First-principles data

Compound & Space group & Method & Remark & Energy of mixing from Sn2Sb2Se5 and Sn2In2Se5 in the Cm structure [meV/atom] \\
\hline
In3Sn4SbSe10 & Pm & revPBE & doubtful: it includes the strain energy of another functional's geometry & 2.277 \\